DFT results

At the r2SCAN level, intermetallic MoNiPt2 in Pmmn shows a L* value of 85, a CIE a* of -2, a CIELAB b* of 0.00 and a CIELAB chroma C* of 2.
At the r2SCAN level, FeRh3Ga4 in P4/mmm shows a cell volume per atom of 13.3 Å³ per atom.
At the r2SCAN level, intermetallic Sr2Zn3Ga4Al in P-4m2 (remark: metallic, and in good metals electrons carry most of the heat) shows a K/G of 1.50, a compressional wave velocity of 4.52 km s⁻¹, a shear sound velocity of 2.69 km s⁻¹, an average sound velocity of 2.97 km s⁻¹, a Debye temperature of 325 K and a κL,min of 0.74 W/m·K.
At the r2SCAN level, Ca2Ni16Zn in R3m shows a calculated band-gap energy of 0.00 eV.
According to r2SCAN, CaY2CSb in P4/mmm has an average imaginary part of the interband relative permittivity (800–2500 nm) of 11.
According to r2SCAN, intermetallic Hf3Fe2Zn in P4/mmm has a maximum spin moment within an atomic sphere of 1.40 Bohr magnetons.
At the r2SCAN level, the barium cerium tin sulfide BaCeSn2S6 in Pmc2_1 shows a D(EF) of 0.12 per eV per atom.
At the r2SCAN level, intermetallic FeCo5Al4 in P4/mmm shows a ΔHf of -0.46 eV/atom.